GaCuPd₂ in Fm3̄m, cubic was studied in r²SCAN, where its interband ε2 at 0.5 eV equals 30, its interband ε2 at 0.75 eV equals 25, its interband ε2 at 1 eV equals 12, its interband ε2 at 1.25 eV equals 6.7, its interband ε2 at 1.5 eV equals 7.9 and its interband ε2 at 2 eV equals 10.